Relaxed structures from a DFT study of Ni on Si's site at the threading edge (a-type) dislocation in SiC (P63mc)

They can include metastable forms and reference structures, such as a clean host or a free molecule. Learned potentials proposed many of the starting structures, and made any amorphous part.

The defect in the dipole's cell (C240NiSi239, charge +1, net moment 1 μB), relaxed in r2SCAN:
480
Lattice="13.9724 -16.1839 0.0157 16.7774 16.1839 -0.0009 0 0 10.0766" pbc="T T T"
Si 19.752 -5.742 0.013
Si 3.008 -3.27 0.006
Si 8.903 -3.331 0.009
Si 11.851 -3.201 0.008
Si 9.947 -0.524 0.008
Si 12.961 -0.449 0.007
Si 16.021 -0.391 0.011
Si 23.336 -0.296 0.013
Si 4.046 2.11 0.012
Si 7.65 2.099 0.024
Si 10.852 2.241 0.005
Si 9.011 4.914 0.003
Si 16.81 13.045 0
Si 4.806 -0.772 0.076
Si 7.112 -0.801 0.112
Si 19.166 -0.258 0.067
C 5.958 -3.472 1.849
C 19.772 2.59 1.848
C 14.834 -13.966 1.901
C 10.416 -11.256 1.891
C 13.489 -11.277 1.899
C 16.625 -11.311 1.909
C 8.994 -8.599 1.883
C 12.034 -8.608 1.894
C 15.115 -8.588 1.902
C 18.234 -8.562 1.909
C 21.333 -8.536 1.912
C 7.484 -6.009 1.876
C 10.503 -5.966 1.887
C 13.53 -5.906 1.896
C 16.619 -5.841 1.901
C 19.76 -5.72 1.914
C 22.894 -5.747 1.908
C 8.909 -3.365 1.884
C 3.021 -3.264 1.887
C 11.854 -3.226 1.897
C 14.889 -3.165 1.899
C 24.608 -3.073 1.906
C 18.025 -3.047 1.904
C 21.373 -2.917 1.9
C 7.299 -0.759 1.937
C 4.676 -0.68 1.927
C 1.832 -0.493 1.876
C 10.038 -0.545 1.887
C 12.979 -0.458 1.892
C 16.001 -0.393 1.899
C 26.515 -0.413 1.902
C 29.582 -0.444 1.899
C 23.401 -0.308 1.903
C 19.03 -0.131 1.911
C 4.102 2.1 1.898
C 7.508 2.06 1.905
C 10.784 2.214 1.896
C 28.492 2.249 1.894
C 13.897 2.296 1.886
C 25.444 2.304 1.885
C 16.886 2.398 1.868
C 22.504 2.497 1.891
C 5.819 4.818 1.895
C 8.98 4.888 1.903
C 12.109 4.974 1.893
C 15.168 5.034 1.884
C 24.178 5.02 1.876
C 18.171 5.098 1.871
C 21.183 5.157 1.869
C 10.47 7.676 1.895
C 13.566 7.697 1.888
C 16.615 7.713 1.881
C 19.65 7.697 1.876
C 22.725 7.653 1.875
C 21.2 10.217 1.874
C 18.176 10.332 1.882
C 12.054 10.389 1.889
C 15.138 10.376 1.885
C 16.815 13.032 1.887
C 13.761 13.063 1.888
Si 13.198 -14.86 2.528
Si 11.911 -12.163 2.527
Si 15.013 -12.184 2.525
Si 10.495 -9.494 2.525
Si 13.562 -9.496 2.527
Si 16.669 -9.492 2.528
Si 19.789 -9.507 2.528
Si 8.999 -6.861 2.523
Si 5.948 -6.815 2.521
Si 12.028 -6.84 2.525
Si 15.093 -6.786 2.527
Si 18.213 -6.711 2.529
Si 21.324 -6.676 2.533
Si 7.455 -4.293 2.515
Si 4.449 -4.248 2.514
Si 10.421 -4.214 2.522
Si 13.411 -4.12 2.525
Si 16.509 -4.032 2.526
Si 26.138 -4.006 2.534
Si 22.966 -3.924 2.543
Si 19.718 -3.844 2.541
Si 5.978 -1.771 2.511
Si 8.729 -1.621 2.521
Si 3.189 -1.502 2.534
Si 11.574 -1.44 2.521
Si 14.568 -1.377 2.514
Si 24.9 -1.301 2.542
Si 27.996 -1.346 2.533
Si 17.696 -1.249 2.506
Si 5.71 0.978 2.473
Si 9.288 1.176 2.506
Si 2.364 1.256 2.507
Si 12.448 1.318 2.514
Ni 21.062 1.33 2.462
Si 15.493 1.387 2.51
Si 26.897 1.358 2.529
Si 18.439 1.526 2.493
Si 23.866 1.451 2.54
Si 4.208 3.916 2.503
Si 7.421 3.896 2.502
Si 10.596 4.018 2.512
Si 13.688 4.089 2.515
Si 25.634 4.072 2.522
Si 16.711 4.159 2.51
Si 22.63 4.227 2.524
Si 19.712 4.292 2.519
Si 8.929 6.725 2.518
Si 12.037 6.778 2.518
Si 15.104 6.809 2.517
Si 18.135 6.841 2.516
Si 24.227 6.761 2.519
Si 21.182 6.863 2.519
Si 19.664 9.42 2.519
Si 10.48 9.497 2.519
Si 13.588 9.484 2.518
Si 16.642 9.471 2.519
Si 15.257 12.148 2.519
Si 18.267 12.081 2.521
Si 17.059 14.806 2.517
Si 21.827 -1.201 2.635
C 5.956 -1.861 4.327
C 21.157 1.711 4.252
C 13.254 -14.866 4.427
C 11.938 -12.171 4.422
C 15.033 -12.187 4.425
C 10.504 -9.504 4.416
C 13.572 -9.502 4.423
C 16.676 -9.494 4.43
C 19.792 -9.519 4.437
C 9.001 -6.873 4.406
C 12.027 -6.852 4.417
C 5.943 -6.83 4.401
C 15.09 -6.794 4.427
C 18.216 -6.715 4.436
C 21.326 -6.684 4.44
C 4.442 -4.278 4.387
C 7.455 -4.326 4.391
C 10.417 -4.241 4.405
C 13.39 -4.137 4.42
C 16.49 -4.047 4.431
C 26.159 -4.015 4.435
C 19.727 -3.826 4.447
C 8.753 -1.699 4.402
C 3.233 -1.525 4.408
C 11.526 -1.469 4.415
C 14.499 -1.407 4.411
C 28.056 -1.36 4.426
C 17.586 -1.319 4.395
C 24.974 -1.309 4.425
C 21.94 -1.229 4.417
C 5.656 1.058 4.417
C 9.261 1.176 4.423
C 2.405 1.26 4.417
C 12.388 1.307 4.419
C 26.969 1.345 4.42
C 15.415 1.376 4.413
C 23.984 1.419 4.412
C 18.315 1.552 4.399
C 4.212 3.925 4.413
C 7.412 3.869 4.417
C 10.58 4.007 4.417
C 13.665 4.074 4.415
C 25.66 4.058 4.417
C 16.683 4.151 4.408
C 22.669 4.229 4.396
C 19.673 4.271 4.39
C 8.923 6.711 4.421
C 12.031 6.767 4.418
C 15.098 6.799 4.412
C 18.126 6.83 4.4
C 21.177 6.84 4.396
C 24.235 6.758 4.405
C 19.662 9.404 4.397
C 10.482 9.486 4.423
C 13.594 9.475 4.415
C 16.647 9.462 4.406
C 15.282 12.136 4.41
C 18.285 12.069 4.4
C 17.113 14.789 4.412
C 22.97 -3.937 4.453
Si 14.874 -13.971 5.048
Si 10.44 -11.262 5.047
Si 13.508 -11.284 5.046
Si 16.634 -11.316 5.042
Si 9 -8.603 5.044
Si 12.039 -8.617 5.045
Si 15.116 -8.597 5.045
Si 18.235 -8.575 5.048
Si 7.479 -6.029 5.042
Si 10.497 -5.982 5.044
Si 13.518 -5.919 5.045
Si 16.607 -5.857 5.048
Si 19.76 -5.74 5.049
Si 5.953 -3.519 5.046
Si 8.896 -3.422 5.049
Si 3.047 -3.28 5.035
Si 11.821 -3.245 5.043
Si 14.85 -3.184 5.045
Si 4.79 -0.699 5.002
Si 12.891 -0.47 5.049
Si 26.601 -0.423 5.048
Si 23.513 -0.33 5.036
Si 7.494 2.016 5.04
Si 4.105 2.112 5.024
Si 10.748 2.208 5.04
Si 28.548 2.24 5.049
Si 13.835 2.287 5.043
Si 19.72 2.544 5.009
Si 22.634 2.488 5.003
Si 5.818 4.804 5.033
Si 8.968 4.864 5.03
Si 12.091 4.963 5.036
Si 15.144 5.029 5.039
Si 24.207 5.027 5.044
Si 18.15 5.1 5.039
Si 21.181 5.124 5.034
Si 22.72 7.64 5.039
Si 10.469 7.66 5.036
Si 13.564 7.69 5.037
Si 16.613 7.71 5.037
Si 19.65 7.686 5.037
Si 21.197 10.203 5.039
Si 18.187 10.324 5.036
Si 12.068 10.379 5.038
Si 15.152 10.369 5.037
Si 16.85 13.022 5.036
Si 13.8 13.055 5.036
Si 21.331 -8.552 5.05
Si 22.904 -5.768 5.056
Si 17.994 -3.081 5.053
Si 24.647 -3.081 5.054
Si 21.41 -2.929 5.078
Si 7.267 -1.021 5.098
Si 9.958 -0.562 5.064
Si 1.912 -0.502 5.057
Si 29.655 -0.453 5.055
Si 15.851 -0.382 5.051
Si 18.619 -0.081 5.131
Si 25.526 2.29 5.051
Si 16.795 2.405 5.055
C 14.861 -13.967 6.943
C 10.434 -11.25 6.932
C 13.5 -11.273 6.936
C 16.625 -11.308 6.938
C 9.003 -8.581 6.923
C 12.037 -8.599 6.932
C 15.114 -8.588 6.939
C 18.234 -8.576 6.947
C 21.333 -8.548 6.949
C 7.484 -5.998 6.916
C 10.494 -5.948 6.925
C 13.52 -5.9 6.935
C 16.613 -5.85 6.944
C 19.752 -5.742 6.949
C 5.953 -3.497 6.906
C 8.87 -3.35 6.914
C 3.039 -3.278 6.904
C 11.815 -3.221 6.927
C 14.861 -3.167 6.934
C 18.003 -3.073 6.946
C 24.599 -3.066 6.949
C 5.131 -0.782 6.876
C 6.771 -0.807 6.889
C 2.034 -0.508 6.939
C 9.805 -0.549 6.941
C 12.868 -0.467 6.934
C 29.676 -0.452 6.942
C 15.905 -0.411 6.93
C 26.599 -0.422 6.938
C 18.938 -0.314 6.899
C 23.556 -0.341 6.915
C 4.105 2.115 6.928
C 7.585 2.091 6.938
C 10.796 2.229 6.936
C 28.535 2.246 6.938
C 13.878 2.294 6.934
C 25.512 2.298 6.936
C 16.867 2.365 6.934
C 22.62 2.537 6.871
C 19.755 2.565 6.873
C 5.829 4.797 6.934
C 8.995 4.901 6.925
C 12.111 4.984 6.928
C 15.167 5.032 6.926
C 18.164 5.113 6.914
C 24.203 5.051 6.922
C 21.181 5.176 6.896
C 10.47 7.682 6.932
C 13.569 7.704 6.928
C 16.616 7.723 6.919
C 19.647 7.711 6.911
C 22.723 7.671 6.914
C 21.196 10.225 6.911
C 18.182 10.338 6.915
C 12.055 10.396 6.932
C 15.147 10.383 6.924
C 16.846 13.033 6.919
C 13.779 13.064 6.925
C 22.88 -5.737 6.955
C 21.31 -2.875 6.97
Si 4.578 -2.491 7.546
Si 22.335 0.84 7.533
Si 20.118 0.889 7.541
Si 18.261 3.385 7.549
Si 21.198 3.483 7.532
Si 16.518 -13.111 7.571
Si 13.352 -13.05 7.569
Si 11.987 -10.37 7.567
Si 15.079 -10.391 7.567
Si 18.226 -10.432 7.569
Si 8.962 -10.315 7.567
Si 7.489 -7.711 7.562
Si 10.52 -7.704 7.565
Si 13.565 -7.692 7.566
Si 16.659 -7.673 7.567
Si 19.775 -7.614 7.57
Si 22.877 -7.59 7.574
Si 5.957 -5.18 7.563
Si 8.962 -5.095 7.567
Si 11.966 -5.006 7.563
Si 15.021 -4.969 7.565
Si 18.132 -4.893 7.567
Si 24.49 -4.867 7.57
Si 21.311 -4.78 7.576
Si 7.341 -2.545 7.569
Si 10.245 -2.33 7.565
Si 13.254 -2.259 7.563
Si 16.327 -2.205 7.565
Si 26.257 -2.195 7.568
Si 19.515 -2.084 7.562
Si 23.077 -2.085 7.571
Si 3.755 0.342 7.567
Si 8.087 0.338 7.587
Si 0.559 0.446 7.561
Si 11.229 0.452 7.571
Si 14.283 0.516 7.572
Si 25.16 0.532 7.57
Si 28.208 0.478 7.571
Si 17.271 0.609 7.589
Si 5.837 2.927 7.571
Si 9.124 3.093 7.56
Si 12.277 3.194 7.562
Si 27.068 3.171 7.57
Si 15.316 3.262 7.569
Si 24.121 3.319 7.556
Si 7.387 5.773 7.556
Si 10.52 5.861 7.556
Si 13.615 5.919 7.559
Si 16.644 5.974 7.558
Si 19.66 5.999 7.557
Si 22.716 5.961 7.56
Si 21.189 8.515 7.558
Si 12.022 8.596 7.557
Si 15.099 8.613 7.557
Si 18.143 8.597 7.556
Si 19.728 11.162 7.556
Si 13.635 11.285 7.555
Si 16.704 11.265 7.555
Si 18.423 13.903 7.555
Si 15.38 13.96 7.554
C 8.946 -10.312 9.447
C 7.491 -7.695 9.441
C 5.961 -5.15 9.434
C 8.98 -5.077 9.449
C 4.522 -2.476 9.429
C 7.4 -2.502 9.435
C 3.564 0.37 9.436
C 8.288 0.377 9.443
C 20.41 0.884 9.423
C 22.035 0.854 9.424
C 15.371 3.272 9.449
C 24.077 3.318 9.438
C 18.304 3.385 9.423
C 21.198 3.533 9.395
C 16.66 5.977 9.443
C 19.664 6.015 9.433
C 22.718 5.978 9.434
C 21.194 8.526 9.439
C 15.098 8.619 9.449
C 18.139 8.603 9.443
C 19.714 11.168 9.445
C 16.686 11.274 9.449
C 18.371 13.915 9.446
C 15.33 13.968 9.449
C 14.429 -15.726 9.461
C 16.486 -13.101 9.474
C 13.31 -13.041 9.465
C 11.969 -10.363 9.459
C 15.067 -10.383 9.468
C 18.226 -10.431 9.476
C 10.52 -7.696 9.453
C 13.566 -7.681 9.462
C 16.664 -7.664 9.47
C 19.775 -7.599 9.477
C 22.877 -7.581 9.477
C 11.983 -4.989 9.458
C 15.041 -4.952 9.463
C 18.147 -4.873 9.47
C 24.475 -4.858 9.471
C 21.312 -4.772 9.481
C 10.299 -2.305 9.454
C 13.31 -2.24 9.459
C 16.384 -2.184 9.465
C 26.205 -2.188 9.469
C 19.573 -2.056 9.482
C 23.022 -2.085 9.475
C 11.347 0.475 9.452
C 14.393 0.529 9.458
C 25.021 0.544 9.465
C 28.118 0.486 9.464
C 17.45 0.604 9.454
C 5.842 2.887 9.469
C 9.161 3.11 9.467
C 12.325 3.208 9.459
C 27.021 3.18 9.457
C 7.39 5.778 9.463
C 10.534 5.873 9.461
C 13.632 5.928 9.453
C 12.021 8.605 9.455
C 13.616 11.294 9.452
Si 14.808 -13.962 10.088
Si 13.478 -11.266 10.086
Si 16.608 -11.303 10.089
Si 10.412 -11.24 10.084
Si 8.994 -8.573 10.081
Si 12.031 -8.592 10.084
Si 15.109 -8.581 10.085
Si 18.232 -8.572 10.087
Si 21.333 -8.541 10.09
Si 7.484 -5.974 10.081
Si 10.502 -5.94 10.082
Si 13.53 -5.888 10.083
Si 16.621 -5.839 10.083
Si 22.884 -5.737 10.085
Si 5.954 -3.433 10.064
Si 14.895 -3.15 10.082
Si 18.036 -3.052 10.081
Si 24.575 -3.054 10.085
Si 21.318 -2.909 10.073
Si 1.902 -0.496 10.069
Si 26.496 -0.408 10.088
Si 29.591 -0.442 10.088
Si 13.937 2.308 10.078
Si 25.448 2.31 10.082
Si 28.48 2.253 10.086
Si 16.938 2.378 10.068
Si 22.54 2.53 10.074
Si 19.832 2.565 10.051
Si 5.829 4.796 10.073
Si 12.133 4.996 10.077
Si 15.189 5.045 10.075
Si 18.19 5.12 10.071
Si 24.18 5.053 10.078
Si 21.186 5.198 10.075
Si 10.478 7.69 10.075
Si 13.573 7.713 10.075
Si 16.621 7.73 10.075
Si 19.652 7.728 10.077
Si 22.728 7.686 10.077
Si 21.201 10.247 10.078
Si 18.172 10.345 10.077
Si 12.048 10.405 10.073
Si 15.136 10.392 10.075
Si 13.747 13.076 10.074

The defect in the dipole's cell (C240NiSi239, charge -1, net moment 1 μB), relaxed in r2SCAN:
480
Lattice="13.9724 -16.1839 0.0157 16.7774 16.1839 -0.0009 0 0 10.0766" pbc="T T T"
Si 19.746 -5.751 0.016
Si 22.877 -5.735 0.015
Si 3.003 -3.274 0.004
Si 8.901 -3.33 0.008
Si 11.851 -3.197 0.008
Si 14.897 -3.146 0.009
Si 18.034 -3.05 0.015
Si 24.553 -3.037 0.022
Si 21.297 -2.901 0.019
Si 9.947 -0.523 0.006
Si 12.966 -0.446 0.007
Si 16.03 -0.39 0.013
Si 26.493 -0.394 0.018
Si 4.052 2.107 0.009
Si 7.654 2.098 0.022
Si 9.013 4.912 0.001
Si 13.734 13.083 -0.001
Si 4.802 -0.777 0.075
Si 7.108 -0.802 0.11
Si 19.19 -0.258 0.12
Si 23.328 -0.272 0.082
C 5.953 -3.477 1.847
C 22.634 2.534 1.834
C 19.735 2.587 1.825
C 14.851 -13.967 1.897
C 13.502 -11.273 1.895
C 16.63 -11.318 1.906
C 10.442 -11.234 1.884
C 9.003 -8.586 1.88
C 12.042 -8.599 1.89
C 15.117 -8.591 1.9
C 18.226 -8.582 1.907
C 21.331 -8.547 1.91
C 7.482 -6.008 1.874
C 10.502 -5.958 1.886
C 13.527 -5.904 1.895
C 16.61 -5.851 1.902
C 19.729 -5.773 1.916
C 22.893 -5.761 1.911
C 8.902 -3.361 1.884
C 3.017 -3.269 1.886
C 11.847 -3.223 1.896
C 14.877 -3.168 1.901
C 21.296 -3.194 1.866
C 18.001 -3.064 1.91
C 24.586 -3.061 1.913
C 7.286 -0.757 1.937
C 4.672 -0.688 1.924
C 1.836 -0.496 1.873
C 10.028 -0.543 1.885
C 12.966 -0.457 1.892
C 15.976 -0.399 1.896
C 26.553 -0.406 1.901
C 29.598 -0.443 1.896
C 23.574 -0.179 1.885
C 4.113 2.092 1.895
C 7.514 2.058 1.903
C 10.783 2.215 1.894
C 13.888 2.296 1.885
C 28.527 2.257 1.888
C 16.861 2.396 1.865
C 25.527 2.351 1.876
C 5.823 4.811 1.893
C 8.981 4.885 1.901
C 12.107 4.974 1.892
C 15.162 5.035 1.882
C 24.207 5.046 1.87
C 18.157 5.108 1.869
C 21.186 5.142 1.87
C 10.47 7.671 1.894
C 13.562 7.7 1.887
C 16.61 7.717 1.88
C 19.649 7.692 1.875
C 22.724 7.652 1.873
C 21.197 10.214 1.872
C 18.173 10.328 1.881
C 12.048 10.394 1.89
C 15.134 10.377 1.885
C 16.812 13.03 1.886
C 13.755 13.064 1.889
C 19.003 -0.149 1.993
Si 13.215 -14.86 2.523
Si 11.925 -12.158 2.52
Si 15.021 -12.186 2.521
Si 10.505 -9.484 2.521
Si 13.566 -9.494 2.524
Si 16.668 -9.502 2.526
Si 19.788 -9.513 2.526
Si 9 -6.856 2.521
Si 5.945 -6.82 2.519
Si 12.029 -6.834 2.523
Si 15.09 -6.788 2.526
Si 18.199 -6.735 2.53
Si 21.318 -6.682 2.532
Si 4.444 -4.253 2.513
Si 7.451 -4.295 2.514
Si 10.417 -4.209 2.522
Si 13.406 -4.118 2.526
Si 16.498 -4.037 2.529
Si 26.114 -3.991 2.534
Si 19.679 -3.897 2.548
Si 22.931 -3.906 2.547
Si 5.971 -1.778 2.509
Si 8.721 -1.615 2.521
Si 3.187 -1.509 2.531
Si 11.568 -1.436 2.522
Si 14.557 -1.376 2.522
Si 17.65 -1.262 2.538
Si 24.872 -1.263 2.531
Si 28.002 -1.341 2.528
Si 5.728 0.964 2.468
Si 9.294 1.181 2.505
Si 2.375 1.252 2.503
Si 12.448 1.319 2.515
Si 15.485 1.383 2.515
Si 26.932 1.365 2.518
Si 18.409 1.543 2.506
Si 23.971 1.483 2.506
Si 21.17 1.762 2.545
Si 4.213 3.909 2.499
Si 7.426 3.894 2.5
Si 10.599 4.019 2.51
Si 13.688 4.085 2.514
Si 25.666 4.092 2.514
Si 16.704 4.153 2.51
Si 22.67 4.241 2.514
Si 19.685 4.284 2.509
Si 8.93 6.723 2.516
Si 12.036 6.778 2.516
Si 15.1 6.808 2.516
Si 18.128 6.838 2.515
Si 21.181 6.848 2.517
Si 24.237 6.771 2.516
Si 19.661 9.412 2.518
Si 10.473 9.498 2.517
Si 13.579 9.489 2.517
Si 16.635 9.47 2.517
Si 15.246 12.149 2.517
Si 18.261 12.076 2.519
Si 17.062 14.804 2.514
Ni 20.667 -0.33 3.432
C 5.953 -1.866 4.326
C 21.138 1.641 4.324
C 13.263 -14.866 4.423
C 11.944 -12.168 4.417
C 15.037 -12.189 4.422
C 10.508 -9.497 4.412
C 13.572 -9.501 4.42
C 16.674 -9.5 4.428
C 19.791 -9.524 4.435
C 9 -6.871 4.404
C 5.942 -6.831 4.399
C 12.025 -6.849 4.415
C 15.084 -6.797 4.426
C 18.205 -6.727 4.437
C 21.32 -6.686 4.441
C 4.439 -4.282 4.386
C 7.452 -4.326 4.39
C 10.411 -4.237 4.405
C 13.382 -4.136 4.42
C 16.477 -4.053 4.434
C 26.152 -4.01 4.437
C 8.746 -1.693 4.401
C 3.229 -1.531 4.406
C 11.521 -1.465 4.416
C 14.492 -1.401 4.419
C 28.055 -1.357 4.424
C 17.536 -1.304 4.422
C 24.96 -1.306 4.425
C 5.665 1.049 4.414
C 9.264 1.178 4.422
C 2.411 1.256 4.414
C 12.387 1.307 4.42
C 15.415 1.365 4.416
C 23.995 1.436 4.402
C 26.98 1.35 4.415
C 18.32 1.555 4.4
C 4.216 3.92 4.41
C 7.415 3.868 4.414
C 10.582 4.007 4.415
C 13.665 4.07 4.414
C 16.68 4.144 4.408
C 25.67 4.07 4.409
C 22.668 4.204 4.393
C 19.672 4.262 4.39
C 8.922 6.709 4.419
C 12.03 6.767 4.417
C 15.095 6.798 4.411
C 18.123 6.828 4.399
C 21.178 6.835 4.395
C 24.235 6.758 4.401
C 19.66 9.4 4.396
C 10.479 9.486 4.423
C 13.59 9.477 4.415
C 16.643 9.461 4.405
C 15.277 12.137 4.41
C 18.281 12.066 4.399
C 17.113 14.788 4.41
C 22.967 -3.933 4.453
C 19.703 -3.846 4.454
C 21.846 -1.186 4.552
Si 14.877 -13.974 5.045
Si 10.443 -11.259 5.041
Si 13.51 -11.284 5.041
Si 16.635 -11.319 5.039
Si 8.999 -8.604 5.04
Si 12.04 -8.614 5.042
Si 15.115 -8.598 5.043
Si 18.232 -8.578 5.047
Si 21.331 -8.549 5.048
Si 7.477 -6.03 5.04
Si 10.494 -5.979 5.042
Si 13.516 -5.916 5.044
Si 16.602 -5.857 5.048
Si 5.949 -3.522 5.044
Si 8.891 -3.418 5.047
Si 3.042 -3.285 5.033
Si 11.818 -3.241 5.043
Si 14.845 -3.178 5.044
Si 4.785 -0.705 5
Si 12.901 -0.474 5.047
Si 15.901 -0.409 5.047
Si 26.589 -0.42 5.042
Si 23.495 -0.318 5.019
Si 18.875 -0.153 4.962
Si 7.504 2.017 5.038
Si 4.11 2.107 5.02
Si 10.757 2.208 5.038
Si 28.551 2.24 5.043
Si 13.849 2.277 5.042
Si 25.527 2.296 5.042
Si 22.609 2.442 5.02
Si 19.728 2.523 5.023
Si 5.821 4.803 5.03
Si 8.972 4.866 5.027
Si 12.096 4.961 5.034
Si 15.15 5.022 5.036
Si 24.201 5.017 5.036
Si 18.153 5.089 5.034
Si 21.181 5.107 5.025
Si 22.718 7.634 5.036
Si 10.469 7.663 5.034
Si 13.563 7.691 5.036
Si 16.612 7.706 5.035
Si 19.649 7.677 5.034
Si 21.194 10.197 5.037
Si 18.183 10.319 5.034
Si 12.062 10.385 5.037
Si 15.147 10.37 5.036
Si 16.845 13.021 5.035
Si 13.791 13.059 5.034
Si 22.9 -5.758 5.053
Si 19.748 -5.738 5.05
Si 17.974 -3.06 5.056
Si 24.635 -3.069 5.055
Si 21.403 -2.936 5.056
Si 7.259 -1.012 5.093
Si 9.959 -0.561 5.063
Si 1.91 -0.506 5.055
Si 29.65 -0.454 5.051
Si 16.816 2.38 5.052
C 14.868 -13.968 6.939
C 13.506 -11.27 6.931
C 16.629 -11.311 6.935
C 10.444 -11.242 6.926
C 9.006 -8.576 6.92
C 12.041 -8.594 6.928
C 15.116 -8.588 6.936
C 18.233 -8.582 6.945
C 21.333 -8.551 6.947
C 7.483 -5.997 6.914
C 10.493 -5.944 6.924
C 13.519 -5.898 6.934
C 16.61 -5.852 6.945
C 5.95 -3.499 6.905
C 3.037 -3.281 6.903
C 8.867 -3.348 6.913
C 11.813 -3.218 6.927
C 14.857 -3.166 6.936
C 5.128 -0.786 6.874
C 6.769 -0.808 6.888
C 2.034 -0.51 6.937
C 9.805 -0.547 6.941
C 12.871 -0.465 6.934
C 29.679 -0.45 6.939
C 15.911 -0.414 6.934
C 26.604 -0.416 6.932
C 18.95 -0.315 6.858
C 23.565 -0.326 6.917
C 4.11 2.112 6.924
C 7.588 2.089 6.935
C 10.799 2.229 6.934
C 28.547 2.25 6.932
C 13.879 2.291 6.932
C 25.529 2.31 6.924
C 16.87 2.354 6.935
C 22.635 2.545 6.884
C 19.752 2.569 6.89
C 5.832 4.794 6.931
C 8.997 4.899 6.923
C 12.112 4.983 6.926
C 15.167 5.029 6.924
C 18.162 5.112 6.911
C 24.21 5.059 6.912
C 21.184 5.172 6.893
C 10.47 7.682 6.93
C 13.566 7.704 6.926
C 16.613 7.723 6.918
C 19.647 7.708 6.909
C 22.724 7.671 6.911
C 21.194 10.222 6.91
C 18.179 10.336 6.914
C 12.05 10.399 6.932
C 15.142 10.385 6.923
C 16.843 13.032 6.918
C 13.774 13.068 6.925
C 19.745 -5.749 6.95
C 22.877 -5.737 6.954
C 17.996 -3.073 6.954
C 24.591 -3.059 6.955
C 21.301 -2.88 6.972
Si 4.575 -2.494 7.544
Si 20.121 0.877 7.543
Si 24.134 3.325 7.548
Si 21.2 3.474 7.539
Si 16.522 -13.113 7.567
Si 13.358 -13.049 7.564
Si 11.992 -10.367 7.562
Si 15.083 -10.391 7.563
Si 18.229 -10.434 7.566
Si 8.967 -10.313 7.559
Si 7.489 -7.713 7.559
Si 10.522 -7.701 7.561
Si 13.567 -7.689 7.563
Si 16.661 -7.672 7.566
Si 19.774 -7.613 7.568
Si 22.876 -7.586 7.572
Si 5.954 -5.183 7.561
Si 8.961 -5.094 7.565
Si 11.967 -5.002 7.562
Si 15.022 -4.964 7.565
Si 18.131 -4.886 7.569
Si 24.482 -4.857 7.573
Si 21.305 -4.775 7.574
Si 7.338 -2.545 7.567
Si 10.245 -2.329 7.563
Si 13.257 -2.255 7.562
Si 16.329 -2.2 7.567
Si 26.247 -2.185 7.571
Si 19.509 -2.058 7.56
Si 23.066 -2.066 7.583
Si 3.754 0.339 7.565
Si 8.088 0.336 7.585
Si 0.558 0.445 7.558
Si 11.237 0.452 7.569
Si 14.302 0.51 7.568
Si 25.165 0.545 7.568
Si 28.207 0.481 7.568
Si 17.324 0.578 7.563
Si 22.341 0.849 7.551
Si 5.841 2.925 7.568
Si 9.13 3.092 7.557
Si 12.285 3.191 7.56
Si 15.328 3.25 7.565
Si 27.077 3.176 7.562
Si 18.261 3.377 7.551
Si 7.39 5.774 7.553
Si 10.524 5.862 7.554
Si 13.618 5.916 7.556
Si 16.646 5.969 7.555
Si 19.662 5.989 7.553
Si 22.717 5.955 7.554
Si 21.188 8.509 7.555
Si 12.019 8.6 7.556
Si 15.097 8.613 7.555
Si 18.141 8.591 7.554
Si 19.724 11.158 7.554
Si 13.629 11.29 7.555
Si 16.699 11.263 7.554
Si 18.418 13.901 7.553
Si 15.374 13.961 7.553
C 8.959 -10.302 9.441
C 7.493 -7.694 9.439
C 10.525 -7.69 9.449
C 5.959 -5.151 9.432
C 8.978 -5.075 9.448
C 4.518 -2.48 9.427
C 7.396 -2.503 9.434
C 3.566 0.367 9.433
C 8.284 0.375 9.441
C 25.044 0.568 9.45
C 20.415 0.886 9.439
C 22.046 0.868 9.434
C 27.047 3.195 9.445
C 15.369 3.271 9.446
C 24.109 3.338 9.418
C 18.298 3.39 9.416
C 21.206 3.531 9.403
C 16.657 5.979 9.44
C 19.664 6.012 9.432
C 22.723 5.979 9.431
C 21.193 8.524 9.437
C 15.095 8.622 9.448
C 18.137 8.601 9.441
C 19.711 11.165 9.443
C 16.683 11.274 9.448
C 18.369 13.913 9.445
C 15.328 13.97 9.449
C 14.436 -15.725 9.457
C 16.495 -13.103 9.47
C 13.326 -13.036 9.458
C 11.983 -10.355 9.453
C 15.075 -10.382 9.464
C 18.23 -10.437 9.472
C 13.571 -7.677 9.46
C 16.666 -7.666 9.468
C 19.772 -7.61 9.475
C 22.876 -7.586 9.476
C 11.983 -4.985 9.457
C 15.04 -4.951 9.464
C 18.145 -4.877 9.473
C 24.467 -4.852 9.474
C 21.304 -4.79 9.476
C 10.295 -2.304 9.453
C 13.306 -2.238 9.46
C 16.38 -2.186 9.468
C 26.198 -2.179 9.471
C 19.566 -2.053 9.497
C 23.004 -2.07 9.498
C 11.344 0.475 9.45
C 14.393 0.53 9.457
C 28.131 0.494 9.459
C 17.464 0.596 9.462
C 5.846 2.883 9.465
C 9.162 3.108 9.464
C 12.325 3.209 9.456
C 7.391 5.773 9.46
C 10.534 5.872 9.458
C 13.631 5.929 9.451
C 12.017 8.608 9.455
C 13.611 11.297 9.452
Si 19.821 2.568 10.048
Si 14.817 -13.963 10.084
Si 13.487 -11.263 10.081
Si 16.613 -11.306 10.085
Si 10.425 -11.233 10.078
Si 9 -8.569 10.078
Si 12.038 -8.586 10.08
Si 15.114 -8.58 10.083
Si 18.232 -8.578 10.085
Si 21.333 -8.543 10.088
Si 7.484 -5.976 10.079
Si 10.503 -5.936 10.081
Si 13.532 -5.884 10.082
Si 16.622 -5.838 10.084
Si 5.95 -3.436 10.062
Si 1.902 -0.498 10.067
Si 29.592 -0.439 10.087
Si 10.857 2.241 10.079
Si 13.942 2.305 10.077
Si 25.474 2.323 10.074
Si 28.494 2.258 10.08
Si 16.942 2.371 10.067
Si 22.582 2.544 10.053
Si 5.832 4.793 10.07
Si 12.134 4.995 10.075
Si 15.19 5.042 10.073
Si 18.186 5.115 10.069
Si 24.194 5.058 10.071
Si 21.19 5.191 10.076
Si 10.476 7.69 10.074
Si 13.57 7.715 10.074
Si 16.617 7.728 10.073
Si 19.651 7.721 10.075
Si 22.728 7.682 10.075
Si 21.198 10.242 10.076
Si 18.168 10.341 10.075
Si 12.037 10.413 10.074
Si 15.129 10.394 10.074
Si 16.804 13.045 10.076
